[HSE] BN (F-43m), vacancy of B, charge 0, spin 3/2, about Td symmetry, nucleus: B with 4 N at 1.52 to 1.58 Å, 1.52 Å from the atom with the most spin, mean of 12 alike (remark: the sign means little, as η is near 1): CQ(¹¹B) = -0.31 MHz, ηQ = 0.95